Computed values

Si₂GeN₄ (Imma) by PBE -> average bond length from Si to its 4 closest atoms 1.858 Å